DFT results

Within PBEsol, a free-standing (111) slab, 4.07 nm thick, of cubic Pt (space group Fm-3m) ([1-21] transport, 18 ML slab, 300 K) (remark: not checked against measurements) is found to have a ballistic Landauer conductance per unit width at μ − E_F = -0.2 eV of 96.6 G₀/nm, a ballistic Landauer conductance per unit width at μ − E_F = -0.1 eV of 98.7 G₀/nm, a ballistic Landauer conductance per unit width at μ − E_F = +0.1 eV of 79.5 G₀/nm and a ballistic Landauer conductance per unit width at μ − E_F = +0.2 eV of 66.7 G₀/nm.
Within transition-state theory on r2SCAN+rVV10, the reaction [C4H10N]* + MoCl5 → Cl* + [C4H10N]MoCl4 at a full inhibitor layer of butylamine (bound by BuNH2 → C4H10N* + ½ H2; 6.1 per nm²) on bare W(110) (1.48 nm² cell, gas at 10 Pa) (remark: not checked against measurements; each molecule is taken to wait as the bound ion; from a constrained structure, not a true saddle; other bonds change too; the adsorbed precursor is ionized, so this holds only at about one per cell; the top may be a constrained point on the way into the layer; with estimated vibrations) is found to have a log10(r_net / s⁻¹) per site at 250 °C, competing reactions neglected of -3.5, a log10(r_net / s⁻¹) per site at 400 °C, competing reactions neglected of -1.9 and a log10(r_net / s⁻¹) per site at 550 °C, competing reactions neglected of -1.6.
An O atom (bonded to 3 In and 1 Zn; 2.73 Å from the defect) at an O vacancy holding one H (charge +1; as H on metal; the missing O was bonded to 3 In; nearest metals In at 2.0 Å, In at 2.1 Å, In at 2.3 Å, Zn at 3.1 Å and In at 3.1 Å) in glassy InGaZnO4 was studied in r²SCAN (remark: such values missed their lab check; a learned potential made the glass), where its ¹⁷O quadrupolar coupling constant C_Q equals -2.13 MHz and its quadrupolar asymmetry equals 0.87.
the aqueous cleavage of the Si-O bond of Si(OPO(OH)2)(OSiH3)2-OSiH3 (a cluster model of SiO2) by OH⁻ (3 further explicit waters, etchant at 1 mol/L, associative path) was studied in PBE0-D3(BJ)/SMD//B3LYP-D4 (remark: this method missed its lab check; the change with temperature is unreliable), where its log10 k (Eyring, per bond, k in s⁻¹, 80 °C, 1 M etchant) equals 6.1.
Within RPBE on rescaled r2SCAN geometries, a free-standing (110) slab, 0.38 nm thick, of cubic CoSi2 (space group Fm-3m) (2 ML thick) is found to have a density of states at the Fermi level of 0.603 states/(eV atom).
Within r2SCAN ΔSCF on r2SCAN+rVV10 geometries, a Si atom (in SiH; bonded to H, and to 3 Mo of the surface) of reacted SiH2Cl2 (split into SiH2 (on Mo) and 2 × Cl (on Mo)) on adsorbate-free Mo(110) (adsorption density 0.89 nm⁻²) (remark: not checked against measurements; other products may be lower) is found to have a Si 2p3/2 CLS (reference: Si bonded to 2 H and 2 Cl in SiH2Cl2 gas, adsorbate-free surface WF added) of -5.22 eV, an initial-state component of the Si 2p3/2 chemical shift with respect to silicon bonded to 2 hydrogen and 2 chlorine atoms in gaseous SiH2Cl2, after adding the work function of the surface before adsorption of -1.56 eV and a final-state (screening) part of the Si 2p3/2 shift (relative to Si bonded to 2 H and 2 Cl in gaseous SiH2Cl2, after adding the adsorbate-free surface's work function) of -3.66 eV.
The reaction O-H* + Ru(EtCp)2 → O-Ru(EtCp)* + EtCpH (Ru(EtCp)2 = bis(ethylcyclopentadienyl)ruthenium) at a full inhibitor layer of ethanol (bound by EtOH + OH* → C2H5O* + H2O; 4.5 per nm²), less one molecule per cell, on hydroxylated monoclinic ZrO2(-111) facet bearing 4.5 bridging OH groups per square nanometer (1.33 nm² supercell, gas pressure 10 Pa) was studied in transition-state theory on rev-vdW-DF2//r2SCAN+rVV10 (remark: not checked against measurements; with estimated vibrations), where its Arrhenius activation energy E_a with the adsorbed state as initial state, T = 250 °C equals 2.30 eV, its log k (base 10, k in s⁻¹) for the surface reaction from the adsorbed state at 250 °C equals -9.7, its log10 of the back-reaction rate constant in s⁻¹ at 250 °C equals 7.8, its E_a for desorption of the gaseous product (Arrhenius, 250 °C) equals 0.93 eV, its decadic logarithm of the rate constant for release of the gaseous product from the surface in s⁻¹ at 250 °C equals 11.0 and its log10 of the reactive sticking probability at 250 °C equals -21.9.
Within HSE06-D3(BJ)//r2SCAN+rVV10, the reaction Cl* + H* → HCl(g) (recombinative desorption) at the two atoms of one dimer (Si-Cl and Si-H) on otherwise Cl-passivated Si(001)-2×1 surface (lateral cell area of 2.36 nm²) (remark: not checked against measurements) is found to have a ΔE_rxn (separated products) of 2.99 eV, a reaction energy to the adsorbed products, before desorption of 2.39 eV and an energy of desorption of the gaseous product of 0.59 eV.
InGaZnO4:Hf (R3m, 25% substitution on the In site, [Hf] = 3.1×10²¹ cm⁻³) (crystal with separate Ga and Zn layers, neutral dopants in a periodic supercell, undoped r2SCAN lattice parameters, without SOC) was studied in r²SCAN (remark: not checked against measurements), where its E_F relative to the CB edge (undoped host, equal number of excess electrons, jellium countercharge) equals 1.997 eV.
Within ωB97M-V/SMD//B3LYP-D4, the second transition state in the aqueous cleavage of the Si-O bond of Si(OSiH3)2(OCH3)-OSiH3 (a cluster model of SiO2) by water (helped by H3PO4) (3 further explicit waters, etchant at 1 mol/L, associative path; at this point: H transfer) is found to have a Wiberg index of the scissile Si–O bond to the leaving group of 0.72, an IAO partial charge of the central Si of 1.87 e and a net atomic charge of the leaving O from IAO population analysis of -1.00 e.
Within r2SCAN+rVV10, the reaction Ru(tmm)(CO)3 → Ru(tmm)(CO)2* + CO* (Ru(tmm)(CO)3 = tricarbonyl(trimethylenemethane)ruthenium) at a full inhibitor layer of methanesulfonic acid (bound by MeSO3H → CH3SO3* + ½ H2; 5.4 per nm²) on clean copper (111) surface (slab cell with a surface area of 1.48 nm²) (remark: not checked against measurements; a surface atom is drawn up, over an unknown barrier; the inhibitors move aside, over an unknown barrier; the reference layer relaxed to a lower form) is found to have a reaction energy to the adsorbed products, relative to the separated reactants of 1.35 eV.
the reaction SiH4* + Cl* → SiH3* + HCl* on Rh(111) precovered with 6.0 Cl per nm² (1.01 nm² cell) was studied in harmonic transition-state theory on RPBE//rev-vdW-DF2 (remark: a pose with a barely broken bond is lower; an adsorbed state may be short-lived; it may split as it lands), where its log10 of the site-normalized forward rate constant in s⁻¹ at unit coverages, 200 °C equals 7.7, its log10 of the site-normalized forward rate constant in s⁻¹ at unit coverages, 300 °C equals 8.7 and its log10 of the site-normalized forward rate constant in s⁻¹ at unit coverages, 400 °C equals 9.5.
Within harmonic transition-state theory on RPBE//rev-vdW-DF2, the reaction acac* → CH3C(O)CHC(CH2)O* + H* on Si-terminated PtSi(011) (axes b < a < c) (acac: acetylacetonate) is found to have a log10 of the forward rate constant in s⁻¹ at 200 °C of 5.5, a log10 of the forward rate constant in s⁻¹ at 300 °C of 6.6, a log10 of the forward rate constant in s⁻¹ at 400 °C of 7.4 and a common logarithm of the rate constant of the back reaction in s⁻¹ per site, at 300 °C and unit coverages of 5.4.
Within r2SCAN-D4//ωB97X-D3(BJ), the gas-phase dissociative ionization e⁻ + SiBr2I → SiBr2 + I⁺ + 2 e⁻ (remark: not checked against measurements) is found to have a 0 K thermochemical limit for the reaction of 12.11 eV.
Within harmonic transition-state theory on RPBE//rev-vdW-DF2, SiCl4* dissociation into SiCl3* and Cl* on the Si-terminated (112) surface of tetragonal MoSi2 with 12.1 preadsorbed O atoms per nm² (lateral cell area: 1.24 nm²) (remark: the surface itself rearranges; the layer has a lower arrangement that the search missed; may include a further rebuilding of the surface; the reactant is unbound in this method, so this means little) is found to have a log10 of the forward rate constant in s⁻¹ at 200 °C of -1.4, a log10 of the forward rate constant in s⁻¹ at 300 °C of 1.1 and a log10 of the forward rate constant in s⁻¹ at 400 °C of 2.9.
Within transition-state theory on rev-vdW-DF2//r2SCAN+rVV10, the reaction N-H* + InMe3 → N-InMe2* + CH4 (first ligand exchange) on (0001) surface of β-Si3N4 covered by 6.0 NH2 and 6.0 NH per nm² (lateral cell area of 1.50 nm²) (remark: r2SCAN+rVV10 missed its lab check on barriers) is found to have a log10 of the rate constant in s⁻¹ from the adsorbed state at 300 °C of 2.9 and a log10 of the rate constant in s⁻¹ from the adsorbed state at 400 °C of 4.4.
The H-H pair (H_i–H_i) in sapphire (Al2O3) (charge +1, spin 1/2, about C1 symmetry, nucleus: Al with 6 O at 1.90 to 1.93 Å and 1 H at 1.98 Å, 1.98 Å from the atom with the most spin) was studied in DD-PBE0 on HSE06 geometries (remark: this charge is never the stable one; the isotropic part lacks core polarization), where its ²⁷Al isotropic hyperfine coupling constant equals -23.4 MHz and its axial hyperfine coupling constant b of ²⁷Al with A∥ = a + 2b equals 1.22 MHz.
MoF6 + Si2H6 → Mo(SiH3)F5 + SiH3F (silylation, gas phase) was studied in transition-state theory with Eckart tunneling on CCSD(T)//ωB97X-D3(BJ) (remark: not checked against measurements; its basis overbinds saddles with such heavy atoms, so the barrier is probably too low), where its log10 rate constant (cm3 molecule-1 s-1, 100 °C, high-P limit) equals -38.5, its log10 rate constant (cm3 molecule-1 s-1, 200 °C, high-P limit) equals -33.4, its log10 rate constant (cm3 molecule-1 s-1, 300 °C, high-P limit) equals -30.1 and its log10 rate constant (cm3 molecule-1 s-1, 400 °C, high-P limit) equals -27.7.
Within HSE06, amorphous indium gallium oxide (In:Ga = 1:5 in atomic ratio) with interstitial oxygen (peroxide configuration when the defect charge is 0, one O coordinated by two Ga (1.85, 2.34 Å), the other by Ga (1.96 Å) and In (2.18 Å)) (remark: a learned potential made the glass; not checked against measurements, and a related check on crystals missed; one site in one model; includes a lasting rearrangement of the glass) is found to have a (0/2−) transition level above the valence band of 1.77 eV.
The reaction MoCl5 → MoCl4* + Cl* at a full inhibitor layer of acetylacetone (enol) (bound by Hacac → C5H7O2* + ½ H2; 2.7 per nm²), less one molecule per cell, on clean cobalt (0001) surface (slab cell with a surface area of 1.47 nm²) was studied in r2SCAN+rVV10 (remark: not checked against measurements), where its saddle-point energy relative to the isolated reactants equals -3.99 eV, its ΔE‡ (from the adsorbed state) equals 0.51 eV and its reaction energy to the adsorbed products, relative to the separated reactants equals -4.20 eV.
Within transition-state theory with Eckart tunneling on ωB97M-V//ωB97X-D3(BJ), the gas-phase ligand-exchange reaction MoO2Br2 + BCl3 → MoO2BrCl + BBrCl2 (remark: not checked against measurements) is found to have a log10(k_∞/k_coll) at 100 °C of -12.3, a log10(k_∞/k_coll) at 200 °C of -10.9, a log10(k_∞/k_coll) at 300 °C of -10.0 and a log10(k_∞/k_coll) at 400 °C of -9.3.
the gas-phase dissociation IrCp(C2H4)(CO) → IrCp(C2H4) + CO was studied in PBE0-D3(BJ)//ωB97X-D3(BJ) (remark: not checked against measurements), where its ΔE_diss(0 K) equals 2.81 eV.
Within HSE06, a-Al2O3/a-InGa3Zn2O8 interface with a nearby oxygen vacancy (1.2 Å into the amorphous Al2O3 from interface 1, total charge +2, reaction: H in the O vacancy + H on a nearby anion → the vacancy + H2) (remark: one path at one site in one model; may include a change elsewhere in the stack; not checked against measurements) is found to have an E_TS − E_IS of 1.69 eV, a reverse reaction barrier of 0.57 eV and a ΔE = E_final − E_initial of 1.13 eV.
Within r2SCAN+rVV10, AlN (wurtzite), Mg content 16.7% and Ta content 8.33% of cation sites ((0001) film, equibiaxial strain -3%, one SQS realization, cell contents Al36Mg8Ta4N48) is found to have a mean in-plane Born effective charge of Al (plane normal to c) of 2.58 e, a Z*_33(Al), mean, with axis 3 along c of 2.69 e, a mean in-plane Born effective charge of Mg (plane normal to c) of 1.83 e, a Z*_33(Mg), mean, with axis 3 along c of 2.00 e, a mean in-plane Born effective charge of Ta (plane normal to c) of 3.77 e and a Z*_33(Ta), mean, with axis 3 along c of 4.12 e.
Within r²SCAN, an In atom (bonded to 6 O; 3.94 Å from the defect) at interstitial H (charge -1; as H on metal; nearest metals In at 1.9 Å, In at 2.0 Å, Zn at 3.1 Å, Zn at 3.2 Å and In at 3.3 Å) in a-InGaZnO (In:Ga:Zn = 2:1:2) (remark: such values missed their lab check, which had only other elements; a learned potential made the glass; the structure isn't a minimum in HSE06; usually not the lowest form at this charge) is found to have a ¹¹⁵In quadrupole coupling C_Q (eQV_zz/h) of -214 MHz and a quadrupolar asymmetry of 0.26.
substitutional P at a top-layer Si site of Ni/Si-terminated NiSi(010) (shortest axis b, longest axis c) was studied in rev-vdW-DF2 (remark: run without spin, though it may be magnetic), where its signed vertical distance of P above the clean slab's top atoms equals 0.08 Å, its distance of P from the ideal lattice position equals 0.09 Å, its shortest d(P–Ni) equals 2.21 Å, its shortest d(P–Si) equals 2.63 Å, its net charge on phosphorus (Bader partitioning) equals -0.26 e and its Δr_max (host atoms) equals 0.07 Å.
water attack facilitated by H3PO4(aq) on the SiN_x model cluster Si(NHSiH3)(NH2)2-NH2 with rupture of the Si–N bond (3 additional explicit water molecules, 1 M etchant, associative mechanism) was studied in B3LYP-D4/C-PCM (remark: this method missed its lab check; ωB97M-V's Si-N barriers are far below those from measured etch rates), where its G(top) − G(bottom) at 25 °C for the two points that set the ωB97M-V barrier equals 14.2 kJ mol⁻¹.
Within r²SCAN, a Ga atom (bonded to 4 O; 3.81 Å from the defect) at an O vacancy holding one H (charge +1; as H on metal; the missing O was bonded to 3 Ga; nearest metals Ga at 1.8 Å, Ga at 1.8 Å, Ga at 2.6 Å, Ga at 3.1 Å and Ga at 3.4 Å) in glassy Ga2O3 (remark: not checked against measurements; a learned potential made the glass; without the cell's charged background, about 0.2 eV higher per unit of positive charge; with the core hole its sign may differ) is found to have an initial-state gallium 1s core-electron binding energy minus its mean value in the film without defects of 0.15 eV and an initial-state Ga 1s core-level binding energy shift relative to the same atom in the defect-free structure of 0.05 eV.
AlB2-type Ga2Ca (r2SCAN-optimized geometry) was studied in r2SCAN+SOC (remark: the lattice has imaginary phonons at 295 K in one or more functionals), where its average carrier speed at the Fermi level equals 6.70 ×10⁵ m/s.
the aqueous cleavage of the Sn-O bond of Sn(CH3)(OH)2-OSn(OH)2CH3 (a cluster model of a tin-oxo resist) by HCl (3 further explicit waters, etchant at 1 mol/L, its parts already together, a path on which the metal first binds the new group) was studied in r2SCAN-D4/SMD//B3LYP-D4 (remark: this method missed its lab check; the metal has fewer neighbors than in many solids, so may react far more easily than its film; the metal may hold too few waters; ωB97M-V's barriers on metals are below measured ones; forms with a further bridge, which can be much lower, were left out), where its Gibbs free energy barrier at 25 °C (largest rise from the reactants or any preceding minimum) equals 26.1 kJ mol⁻¹ and its decadic logarithm of the Eyring–Polanyi rate per bond in s⁻¹ at 25 °C with the pre-formed etchant complex at 1 mol dm⁻³ equals 8.2.
Within r2SCAN on r2SCAN+rVV10 geometries, an F atom (bonded to C; one of 2 alike) of intact adsorbed CF3 on RuAl(110) (clean surface) (adsorption density 1.00 nm⁻²) (remark: at best metastable, as a reacted form is lower) is found to have a ground-state QTAIM charge of F of -0.69 e, a q_Bader(F) with the core hole (hole charge included) of 0.01 e and a Bader electrons gained by the adsorbate upon core-hole creation (overestimates the charge transfer) of 0.46.
α-PbO2-type TiO2 with 5 Hf substituted for Ti per 8 formula units (single quasirandom atomic arrangement, relaxed to σ_ij = 0) was studied in HSE06 on r2SCAN+rVV10 geometries (remark: the same calculation in r2SCAN+rVV10 missed its lab check; these methods wrongly put other TiO2 phases below rutile; the α-PbO2-type cell's phonons weren't tested), where its energy relative to rutile equals -19.9 meV per formula unit.